First-principles data

Q: What does r2SCAN+rVV10 give for CsMgHfF7 in Cmcm?
A: The calculated band gap is 7.43 eV.

Q: What does HSE06 hybrid DFT give for SrLaPrCo2ThO8 in P4bm (remark: 4f levels left out)?
A: The calculated band gap is 3.04 eV.

Q: What does QSGW give for rock salt barium telluride?
A: The calculated band gap is 3.48 eV.

Q: What does DFT (PBEsol) give for Li2Sc6Sb3Se6 in P-31m?
A: The calculated band gap is 0.00 eV.